Calculated properties

According to PBEsol, TiSi2 in Fddd (structure type C54, axis convention c > a > b, tensile axis [101], other σij = 0) (remark: not checked against measurements) has an engineering strain at the peak of the tensile stress–strain curve of 15.8 %. At the r²SCAN level, ZrO2 in P42/nmc (tetragonal structure, in tension along [001], other stresses relaxed) (remark: not checked against measurements; in r2SCAN an instability sets in before the peak) shows an engineering strain at the peak of the tensile stress–strain curve of 17.5 %. At the PBEsol level, LiTaO3 in R3c (LiNbO3-type, uniaxial tension along [0001], other stress components relaxed) (remark: not checked against measurements; in r2SCAN an instability sets in before the peak) shows an engineering strain at the peak of the tensile stress–strain curve of 20 %. According to RPBE, Ru in P63/mmc (tensile axis ∥ [0001], all other σij = 0) (remark: not checked against measurements; in r2SCAN an instability sets in before the peak) has an engineering strain at the peak of the tensile stress–strain curve of 17.5 %. At the RPBE level, SiC in P63mc (4H polytype, [10-11] uniaxial tension, all other stress components zero) (remark: not checked against measurements) shows an engineering strain at the peak of the tensile stress–strain curve of 18.5 %. At the RPBE level, LiNbO3 in R3c (LiNbO3-type, uniaxial tension along [2-1-10], other stress components relaxed) (remark: not checked against measurements) shows an engineering strain at the peak of the tensile stress–strain curve of 6.2 %. According to RPBE, SiO2 in P3121 (α-quartz structure, in tension along [10-1-1], other stresses relaxed) (remark: not checked against measurements; the structure may change to another form before the highest stress; the functionals may not fail in the same way; the indices depend on the axes' setting, which may be turned 180° about c from the usual one) has an engineering strain at the peak of the tensile stress–strain curve of 28.9 %. At the r²SCAN level, Ga2O3 in C2/m (monoclinic β-gallia structure with a > c > b and β = 104°, tensile loading in the [010] direction, all other stresses zero) (remark: not checked against measurements; in r2SCAN an instability sets in before the peak) shows an engineering strain at the peak of the tensile stress–strain curve of 17.5 %. According to r²SCAN, Al2O3 in R-3c (corundum-type, [2-1-13] tensile loading, remaining stresses kept at zero) (remark: not checked against measurements) has an engineering strain at the peak of the tensile stress–strain curve of 10 %. According to RPBE, HfO2 in P21/c (baddeleyite, a < b < c, β = 100°, uniaxial tensile stress along [100]) (remark: not checked against measurements; the crystal gives way abruptly) has an engineering strain at the peak of the tensile stress–strain curve of 8.1 %. According to optB88-vdW, MoS2 in P63/mmc (2H polytype, [2-1-10] uniaxial tension, all other stress components zero) (remark: not checked against measurements; the structure may change to another form before the highest stress) has an engineering strain at the peak of the tensile stress–strain curve of 22.5 %. At the RPBE level, Ir in Fm-3m (tensile axis ∥ [110], all other σij = 0) (remark: not checked against measurements; in r2SCAN an instability sets in before the peak) shows an engineering strain at the peak of the tensile stress–strain curve of 10 %. At the RPBE level, Ta in Im-3m (tensile axis ∥ [111], all other σij = 0) (remark: not checked against measurements; in r2SCAN an instability sets in before the peak) shows an engineering strain at the peak of the tensile stress–strain curve of 35 %. According to RPBE, Si3N4 in P63/m (β-Si3N4-type phase, tensile loading in the [2-1-13] direction, all other stresses zero) (remark: not checked against measurements) has an engineering strain at the peak of the tensile stress–strain curve of 19.4 %. According to RPBE, Fe in Im-3m (in tension along [111], other stresses relaxed) (remark: not checked against measurements; functionals differ widely for this metal; in PBEsol an instability sets in before the peak) has an engineering strain at the peak of the tensile stress–strain curve of 27.5 %. At the RPBE level, Ag in Fm-3m (tensile axis ∥ [110], all other σij = 0) (remark: not checked against measurements) shows an engineering strain at the peak of the tensile stress–strain curve of 7.5 %. According to r²SCAN, Si in Fd-3m (tensile axis ∥ [211], all other σij = 0) (remark: not checked against measurements) has an engineering strain at the peak of the tensile stress–strain curve of 20 %. According to RPBE, W in Im-3m (tensile axis ∥ [110], all other σij = 0) (remark: not checked against measurements; in r2SCAN an instability sets in before the peak) has an engineering strain at the peak of the tensile stress–strain curve of 27.5 %. According to RPBE, CoAl in Pm-3m (tensile axis ∥ [111], all other σij = 0) (remark: not checked against measurements) has an engineering strain at the peak of the tensile stress–strain curve of 25 %. At the RPBE level, Pt in Fm-3m (tensile axis ∥ [110], all other σij = 0) (remark: not checked against measurements; sensitive to the electronic smearing) shows an engineering strain at the peak of the tensile stress–strain curve of 3.4 %. According to PBEsol, RuAl in Pm-3m (in tension along [110], other stresses relaxed) (remark: not checked against measurements; in r2SCAN an instability sets in before the peak) has an engineering strain at the peak of the tensile stress–strain curve of 27.5 %. At the PBEsol level, WSi2 in I4/mmm (C11b-type, [110] tensile loading, transverse and shear stresses relaxed) (remark: not checked against measurements; in r2SCAN an instability sets in before the peak) shows an engineering strain at the peak of the tensile stress–strain curve of 22.5 %. At the r²SCAN level, TiN in Fm-3m (tensile axis ∥ [210], all other σij = 0) (remark: not checked against measurements; in r2SCAN an instability sets in before the peak) shows an engineering strain at the peak of the tensile stress–strain curve of 15 %. At the PBEsol level, ZnO in P63mc (hexagonal wurtzite, tensile loading parallel to [2-1-10], cell otherwise free to deform) (remark: not checked against measurements) shows an engineering strain at the peak of the tensile stress–strain curve of 17.5 %.